Simulation summary

We ran r2SCAN+rVV10 on the InTe₅ (101̄) surface (space group Cm, no. 8) and found that its surface energy γ is 0.4 J/m².
We ran r2SCAN+rVV10 on Nd3ZnO (space group Cmcm) and found that its E_form is -1.4 eV per atom.
When the BRh₃Zr (210) surface (space group Pm3̄m, no. 221) is calculated with r2SCAN+rVV10, the surface energy γ is 2.7 J/m².
When AgInSeS (space group I212121) is calculated with an optimally tuned hybrid with spin-orbit coupling, the calculated band gap is 1.5 eV.